Calculated properties

| Formula | System | Theory | Remark | Result |
|---|---|---|---|---|
| (101) surface of α-cristobalite SiO2 with 4.9 Q³ silanols per nm² | reaction B-O-H* + Sn(NMe2)4 → B-O-Sn(NMe2)3* + HNMe2 (next cycle's ligand exchange; following O-H* + BCl3 → O-BCl2* + HCl and then O-BCl2* + H2O → O-BCl(OH)* + HCl and then O-BCl(OH)* + H2O → O-B(OH)2* + HCl; the grafted B is bonded to one O of the surface), 1.63 nm² supercell | RPBE//r2SCAN+rVV10 | r2SCAN+rVV10 missed its lab check on barriers; a lower path may exist | E(TS) − E(adsorbed reactants) 0.22 eV; transition-state energy relative to the separated reactants 0.29 eV; reverse activation barrier E_a,r with respect to the adsorbed products 0.77 eV; overall E_a (max. rise from any state to a later state, incl. desorption) 0.38 eV |
| F/NH-terminated β-Si3N4(0001) (6.0 F/nm², 6.0 NH/nm²) | ligand transfer F* + Si(CH3)3(NMe2) → NMe2* + SiF(CH3)3, which hands NMe2 to a top Si atom (originally bonded to 3 N and 1 F), 1.50 nm² surface cell | RPBE//r2SCAN+rVV10 | r2SCAN+rVV10 missed its lab check on barriers | forward activation barrier starting from the adsorbed reactant 3.25 eV; transition-state energy relative to the separated reactants 3.63 eV; reverse barrier height referenced to the adsorbed products 2.93 eV; overall activation barrier including product desorption (maximum energy increase from any state to a subsequent one) 3.63 eV |
| Ge(111):H (1 H per top Ge) | etch step (*Ge)SiHF2 → *GeH + SiF2(g) (SiF2 leaving), 1.25 nm² surface cell | rev-vdW-DF2//r2SCAN+rVV10 | r2SCAN+rVV10 missed its lab check on barriers | activation barrier 2.21 eV |
| otherwise H-covered Si(001)-2×1 | reaction Ge2H5* + H* → GeH2* + GeH4(g) (elimination from an adsorbed fragment; the group's GeH3 leaves with the other site's H, and its Ge atom bonds to that site) at the two atoms of one dimer (Ge-Ge2H5 and Ge-H), 2.36 nm² cell | HSE06-D3(BJ)//r2SCAN+rVV10 | not checked against measurements | E_act from the largest minimum-to-saddle rise 2.43 eV |